Calculated properties

1. zinc-blende ZnSe (F-43m), Zr on Zn's site: r2SCAN net atomic charge of Zr from Bader analysis, defect charge state +2 2.01 e, net atomic charge of Zr from Bader analysis, defect charge state +1 1.74 e, net atomic charge of Zr from Bader analysis, defect charge state 0 1.42 e